InP, Ir dopant on an In site (IrIn), q = +2 by DFT (r2SCAN) => mean QTAIM charge q(P) of 4 atoms 2.3 Å from the centre of the defect -0.46 e, mean QTAIM charge q(In) of 8 atoms 4.1 Å from the centre of the defect 0.81 e, mean QTAIM charge q(In) of 3 atoms 4.2 Å from the centre of the defect 0.81 e
pristine Cu(111) surface, reaction AlHMe2 → AlMe2* + H* (dissociative adsorption), 0.88 nm² supercell by rev-vdW-DF2//r2SCAN+rVV10 (remark: not checked against measurements) => energy of adsorption before reaction, with negative values for bound states -1.38 eV, overall reaction energy, from the separated reactants to the product -1.49 eV